First-principles data

cubic perovskite BaNbO3 (Pm-3m) | PBEsol | theoretical band gap 0.00 eV
Au3Ca on amorphous SiO2 | r2SCAN (remark: a learned potential made the glass) | effective work function 3.42 eV | work function of the parted electrode 2.84 eV | unrelaxed work of separation 1.03 J/m²
P63mc PbI2(0001) [4H polytype] on Pmna PdP2O6(210) | r2SCAN+rVV10 with HSE06 band edges | valence offset (film less substrate) 0.742 eV | conduction offset (film less substrate) -1.01 eV
CaTe(100) (Fm$\bar{3}$m)/BaSnO$_{3}$(110) (Pm$\bar{3}$m) interface, fit 2 | r2SCAN+rVV10 | work of separation 1.05 J/m² | shortest distance across 2.16 Å | interface dipole -0.219 eV
amorphous SiO2/HfO2 with an oxide layer of 75% Ga and 25% Ac | r2SCAN (remark: a learned potential made the glass) | threshold shift -0.104 V | added thickness 2.38 Å | energy per cation from its crystalline oxide -0.037 eV
WC(10$\bar{1}$0) (P$\bar{6}$m2)/BaHI(001) (P4/nmm) interface | r2SCAN+rVV10 with HSE06 band edges (remark: this method failed a lab check: a barrier's change between two metals on one substrate) | electron barrier 2.48 eV | hole barrier 1.02 eV
orthorhombic CaF$_{2}$ | an optimally tuned hybrid | theoretical band gap 13.12 eV; vs observed: CaF2 (Fm-3m): band gap = 12.0 eV (approximate value)
Ti$_{2}$AlN(0001) (P6$_{3}$/mmc)/ZrMo$_{2}$(111) (Fd$\bar{3}$m) interface | r2SCAN+rVV10 | work of separation 5.68 J/m² | shortest distance across 2.78 Å | contact potential 0.212 eV
SiO$_{2}$(10$\bar{1}$0) (P3$_{2}$21) with a GaPO$_{4}$(10$\bar{1}$0) (P3$_{1}$21) overlayer, fit 3 | r2SCAN+rVV10 with HSE06 band edges | valence offset (film less substrate) -1.06 eV
CoSi$_{2}$(110) (Fm$\bar{3}$m)/AgAlSe$_{2}$(101) (I$\bar{4}$2d) interface | r2SCAN+rVV10 with HSE06 band edges (remark: this method failed a lab check: a barrier's change between two metals on one substrate) | electron barrier 0.966 eV | hole barrier 1.35 eV
WSi$_{2}$(001) (I4/mmm)/NaF(100) (Fm$\bar{3}$m) interface, fit 2 | r2SCAN+rVV10 with HSE06 band edges (remark: this method failed a lab check: a barrier's change between two metals on one substrate) | electron barrier 2.54 eV | hole barrier 6.29 eV
AgMg(110)/HfO$_{2}$($\bar{1}$11) (baddeleyite structure) | r2SCAN+rVV10 with HSE06 band edges | electron barrier 1.51 eV
ZrN(100) (Fm$\bar{3}$m)/Ca$_{3}$GeO(121) (Imma) interface | r2SCAN+rVV10 | shortest distance across 2.49 Å | interface dipole 0.107 eV
HfS$_{2}$ monolayer/PtTe$_{2}$ interface | r2SCAN+rVV10 with HSE06 band edges (remark: this method failed a lab check: a barrier's change between two contacts, against spectra) | electron barrier 0.247 eV | hole barrier 1.81 eV
Cmcm CrB(010) on Fddd TiSi2(111), fit 2 | r2SCAN+rVV10 | work of separation 4.02 J/m² | shortest distance across 2.05 Å | contact potential -0.308 eV
P42/mmc PtS(110) on Imma NiFe2O4(011) [spinel (111)] | r2SCAN+rVV10 with HSE06 band edges | valence offset (film less substrate) 1.25 eV | conduction offset (film less substrate) 0.299 eV